First-principles data

Nb1 S2 (R3m, rhombohedral) | LDA (remark: doubtful: it includes the strain energy of another functional's geometry) | energy of formation: -1.34 eV/atom; vs experiment: Nb1 S2 (phase not stated): formation enthalpy -356 kJ/mol, or -1.23 eV/atom (298.15 K)
C2 Sn1 Ta4 Zn1 (P-6m2, hexagonal) | mBEEF (remark: doubtful: it includes the strain energy of another functional's geometry) | energy of formation: -0.34 eV/atom
LaAs (Pm-3m) | PBEsol | energy of formation: -1.22 eV/atom; vs experiment: LaAs (NaCl structure, Fm-3m): formation enthalpy -73 kcal/mol
O6 Pb2 Sn1 Ti1 (Fm-3m, cubic) | PBEsol | energy of formation: -1.94 eV/atom